Simulation summary

At the LDA level, (Zn, Zr) co-doped layered hexagonal AlN with 12.5% Zn and 12.5% Zr on the cation sites, layers held flat (fully relaxed Al36Zn6Zr6N48 supercell, one special quasi-random structure) (remark: not checked against measurements) shows an energy above the wurtzite phase of 134.6 meV per formula unit.

At the LDA level, sphalerite-structure AlN:Cr (4.17 at.% of cations) (fully relaxed Al46Cr2N48 supercell, one special quasi-random structure) (remark: not checked against measurements) shows an energy above the wurtzite phase of 38.7 meV per formula unit.

According to PBEsol, rocksalt-structured AlN with substitutional In at a cation fraction of 8.33% (fully relaxed Al44In4N48 supercell, one special quasi-random structure) (remark: the same calculation in r2SCAN+rVV10 missed its lab check) has an energy above the wurtzite phase of 309.5 meV per formula unit.

According to PBEsol, sphalerite-structure Ga0.75Sc0.25N:Lu (12.5 at.% of cations) (fully relaxed Ga30Sc12Lu6N48 supercell, one special quasi-random structure) (remark: not checked against measurements) has an energy above the wurtzite phase of 66.2 meV per formula unit.

At the LDA level, layered hexagonal (held flat) AlN with Mg on 16.7% of the cation sites and V on 8.33% of the cation sites (stress-free, one quasi-random Al36Mg8V4N48 cell) (remark: not checked against measurements) shows an energy above the wurtzite phase of 96.5 meV per formula unit.

According to HSE06 on r²SCAN+rVV10 geometries, sphalerite-structure GaN:Y (25 at.% of cations) (fully relaxed Ga36Y12N48 supercell, one special quasi-random structure) (remark: not checked against measurements) has an energy above the wurtzite phase of 82.9 meV per formula unit.

At the LDA level, ytterbium-doped GaN, hexagonal BN-like polymorph with planarity enforced, 4.17% cation-site doping (fully relaxed Ga46Yb2N48 supercell, one special quasi-random structure) (remark: not checked against measurements) shows an energy above the wurtzite phase of 448.4 meV per formula unit.

According to HSE06 on r²SCAN+rVV10 geometries, h-BN-like bulk GaN (layers kept flat) with 8.33% cation-site Mg and 8.33% anion-site O substitution (fully relaxed Ga44Mg4N44O4 supercell, one special quasi-random structure) (remark: not checked against measurements) has an energy above the wurtzite phase of 416.1 meV per formula unit.

At the r²SCAN+rVV10 level, Ge-substituted GaN in the zinc blende structure, 6.25% of cation sites, charge-balanced by empty cation sites (2.08% of cation sites) (fully relaxed Ga44Ge3N48 supercell, one special quasi-random structure) (remark: not checked against measurements) shows an energy above the wurtzite phase of 17.8 meV per formula unit.

At the PBEsol level, rock salt Al0.67Sc0.33N with P on 8.33% of the anion sites (stress-free, one quasi-random Al32Sc16P4N44 cell) (remark: the same calculation in r2SCAN+rVV10 missed its lab check) shows an energy above the wurtzite phase of 132.6 meV per formula unit.

According to r²SCAN+rVV10, rock salt ZnO with uncompensated vacancies on 4.17% of the O sites (fully relaxed Zn48O46 supercell) (remark: this method missed its lab check) has an energy above the wurtzite phase of 182.2 meV per formula unit.

At the LDA level, layered hexagonal (held flat) GaN with Dy on 25% of the cation sites (stress-free, one quasi-random Ga36Dy12N48 cell) (remark: not checked against measurements) shows an energy above the wurtzite phase of 304.1 meV per formula unit.